Computed values

substitutional lanthanum at the Zr site in the 180° polarization domain wall lying on (100) in Pca2_1 ZrO2, with the tetragonal pattern reversed and the polar layers in register, charge -1, defect at (0, 0, 0) of the non-polar parent's cell, one defect per 51 Å² of wall, wall moving with oxygen crossing the cation plane by HSE06 on r2SCAN+rVV10 geometries (remark: not checked against measurements) → barrier for the same area of wall without the defect 0.079 eV
polar o-phase (Pca21) ZrO2 (001) film with 4 layers of metal ions and vacuum on both sides, polar c axis, 2 O replaced by 2 F apiece on each surface per 27 Å² cell, faces labeled by the as-cut polarization by r2SCAN+rVV10 (remark: not checked against measurements) → energy of the crystal that it was cut from relative to the bulk monoclinic (P21/c) phase 34.8 meV per cation
gaseous BrF⁻, doublet, anion of: bromine monofluoride by ωB97X-D3(BJ) → zero-point energy 0.018 eV, harmonic wavenumber 293 cm-1
antiparallel bilayer of MgCl2 on H-MoTe2 midway between AbA BaC and AbA CbA stacking, site order bottom to top, uppercase = anion, coherently strained layers by rev-vdW-DF2 (remark: not checked against measurements) → electrostatic potential step (vacuum above minus below) 163.6 mV
BHCl2(a) → BHCl(a) + Cl(a) on the Mo(111) facet by r2SCAN+rVV10//rev-vdW-DF2 (remark: the same calculation in rev-vdW-DF2 missed its lab check; a reactant or product has no intact minimum; further bonds break past the saddle) → activation barrier from the adsorbed reactant 0.11 eV, energy of the transition state relative to the gas-phase reactant -2.67 eV
thermal ALD of Ir on Ir(111) from Ir(MeCp)(chd), then chd, doses: 10 Pa for 2 s then 100 Pa for 10 s, with 5 s purges, chd: 1,3-cyclohexadiene by a mean-field microkinetic model on r2SCAN+rVV10//rev-vdW-DF2 (worse than guessing on published processes) (remark: this model missed its lab check; the model has no sink for the precursor's carbon, so any that stays limits growth; self-limited growth, with solid C favoured; may be a numerical spike) → net Ir growth per cycle (100 °C) 0.78 atoms/nm²
gaseous TiCl2(NEtMe), name: dichloro(ethylmethylamido)titanium by binary-encounter-Bethe (BEB) theory on Hartree-Fock orbitals with an ωB97M-V threshold (remark: not checked against measurements; Hartree-Fock's electronic state may differ from DFT's) → total electron-impact ionization cross section at 50 eV 17.9 Å², total electron-impact ionization cross section at 70 eV 19.0 Å², total electron-impact ionization cross section at 100 eV 18.6 Å², total electron-impact ionization cross section at 200 eV 14.9 Å², total electron-impact ionization cross section at 500 eV 8.75 Å², total electron-impact ionization cross section at 1000 eV 5.31 Å²
bare amorphous InGaZnO4, N atom (bonded to 2 C and Ti; one of 2 alike) of intact adsorbed Ti(NMe2)4, coverage 0.86 per nm² by r2SCAN on r2SCAN+rVV10 geometries (remark: one small patch, and a learned potential made the glass; at best metastable, as a reacted form is lower) → Bader charge of N (ground state) -1.24 e, Bader charge of N (with the core hole, counting its charge) -1.18 e, adsorbate's gain of Bader electrons with the core hole (which overstates the charge transfer) 0.20, range of the initial-state N 1s shifts over the like atoms (highest less lowest) 0.33 eV
reaction AlH2(iPr-amd)* → AlH2* + iPr-amd* on Al-terminated θ-CuAl2(001), iPr-amd: N,N'-diisopropylacetamidinate by harmonic transition-state theory on optB88-vdW//rev-vdW-DF2 (remark: the same calculation in rev-vdW-DF2 missed its lab check on barriers; the barrier may be too low, as DFT didn't follow the whole path; DFT didn't follow the whole path) → log10 of the forward rate constant in s⁻¹ (200 °C) 5.1, log10 of the forward rate constant in s⁻¹ (300 °C) 6.7, log10 of the forward rate constant in s⁻¹ (400 °C) 7.9, log10 of the backward rate constant in s⁻¹ (300 °C, per site at unit coverages) 5.7, log10 of the reaction probability per collision from the gas (300 °C) 0.0
Ge2Ni3Sr (P6_3/mmc) by TASK (remark: not checked against measurements) → ballistic conductance per area (across the (0001) plane) 0.124 ×10¹⁵ S/m², ballistic conductance per area (across the (10-10) plane) 0.717 ×10¹⁵ S/m², ballistic conductance per area (across the (11-20) plane) 0.698 ×10¹⁵ S/m², ballistic conductance per area (across the (10-11) plane) 0.698 ×10¹⁵ S/m², ballistic conductance per area (mean over all planes) 0.565 ×10¹⁵ S/m²
α-quartz SiO2 (P3221), Hf on Si's site next to a vacancy of O, charge 0, atom: Si with 3 O at 1.64 to 1.65 Å, 1.5 Å from the defect by HSE06 ΔSCF on r2SCAN geometries (remark: such values missed their lab check; the frozen core may make Si's shifts 10 to 20% too large) → core-level Si 2p binding-energy shift (relative to the perfect crystal) -1.52 eV
surface reaction Mo(CO)6(ad) → Mo(CO)5(ad) + CO(ad) on Si-terminated MoSi2(10-11) (hexagonal phase) by RPBE//rev-vdW-DF2 (remark: this method puts whole depositions too far uphill; the surface itself rearranges) → reaction energy (each species adsorbed separately) 0.26 eV
alpha-gallium nitride, F_N-V_Ga complex, q = +1, S = 1, approx. Cs point group by r2SCAN on HSE06 geometries (remark: the ground state is unsure) → net spin on all the F atoms 0.00 electrons, net spin on all the Ga atoms -0.03 electrons, net spin on all the N atoms 2.03 electrons
gas-phase reaction HfCl4 + Si(NH2)4 → Hf(NHSi(NH2)3)Cl3 + HCl, second reactant: a molecular model of an amino group; surface modeled: silicon nitride by PBE0-D3(BJ)//ωB97X-D3(BJ) (remark: not checked against measurements; the pair has a much lower bound form, so the molecule may stay on the site instead; the new group bends back onto the metal, which a surface may not allow) → reaction enthalpy at 298 K -4.8 kJ/mol
gaseous GeH(NH2)2, name: diamidohydridogermanium by binary-encounter-Bethe (BEB) theory on Hartree-Fock orbitals with an ωB97M-V threshold (remark: not checked against measurements) → electron-impact ionization rate coefficient (Maxwellian electrons, kT = 2 eV) 5.1e-16 m³/s, electron-impact ionization rate coefficient (Maxwellian electrons, kT = 3 eV) 2.9e-15 m³/s, electron-impact ionization rate coefficient (Maxwellian electrons, kT = 5 eV) 1.5e-14 m³/s, electron-impact ionization rate coefficient (Maxwellian electrons, kT = 10 eV) 6.8e-14 m³/s
gaseous Ru(N(CH3)2)Cl3 by PW6B95-D3(BJ)//ωB97X-D3(BJ) → energy of the triplet relative to the singlet 26.8 kJ/mol
R3m InGaZnO4 with 11.1% of the Ga atoms replaced by Si (1.4×10²¹ cm⁻³), crystalline, Ga and Zn in distinct layers, ordered neutral dopants, lattice constants fixed at pristine r2SCAN values, SOC neglected by r²SCAN (remark: the same calculation in HSE06 missed its lab check) → rise of the absorption edge (undoped host with as many electrons in rigid bands) 1.350 eV, optical effective mass (undoped host with as many electrons in rigid bands) 0.467 m_e, unscreened plasma energy (undoped host with as many electrons in rigid bands) 2.01 eV
gaseous SiH3CH2CH3 by ωB97X-D3(BJ) → dipole moment 0.87 D
SrTiO3 perovskite (1 Ti_Sr + 1 Sr vacancy per 8 f.u.), lowest-energy configuration found, zero stress, space group Pm, pseudocubic axes with a ≤ b ≤ c by LDA (remark: the same calculation in r2SCAN+rVV10 missed its lab check; functionals give different space groups; the cell is polar, so this may be a frozen ferroelectric's response; omits the quantum motion that keeps real SrTiO3 non-polar) → soft-mode frequency along a 67 cm-1, soft-mode frequency along b 185 cm-1, soft-mode frequency along c 89 cm-1, soft-mode share of the ionic permittivity along a 0.74, soft-mode share of the ionic permittivity along b 0.13, soft-mode share of the ionic permittivity along c 0.12
individual Ru adatom on the (2×1) reconstruction of Si(100) with all dimer atoms singly Cl-terminated, reactive adsorption included by r2SCAN+rVV10 (remark: this method missed its lab check; an atom lies within the surface; it reacts with the surface, and a lower structure may well be missing) → binding energy against the free atom (positive if bound) 4.65 eV
Ca-Ti co-doped h-BN-like AlN (4.17% Ca, 4.17% Ti of cation sites), constrained to be planar, zero stress, one Al44Ca2Ti2N48 special quasirandom structure (SQS) by r²SCAN (remark: not checked against measurements) → lattice constant a 3.330 Å, lattice constant c 4.183 Å
PtAl (P213), off-center C on Pt's site by LAK + defect scattering theory (remark: not checked against measurements; only the initial slope, as a whole at.% may add far less) → residual resistivity in the dilute limit 165 μΩ cm per at.%
atomic Si adsorbed on Si/Ti-terminated C54-TiSi2(131) (axes a < b < c) by optB88-vdW//rev-vdW-DF2 (remark: the same calculation in rev-vdW-DF2 missed its lab check) → formation energy (against SiH4(g) and H2(g)) -0.71 eV
Co2Si2Y (I4/mmm), r2SCAN-optimized geometry by LAK + Boltzmann transport with a constant mean free path (remark: the same calculation in r2SCAN missed its lab check; a component's sign depends on the scattering that is assumed) → ordinary weak-field Hall coefficient at 295 K (negative if electron-like) (field along a) 3.84 ×10⁻¹⁰ m³/C, ordinary weak-field Hall coefficient at 295 K (negative if electron-like) (field along c) -0.056 ×10⁻¹⁰ m³/C, ordinary weak-field Hall coefficient at 295 K (negative if electron-like) (averaged over directions) 2.54 ×10⁻¹⁰ m³/C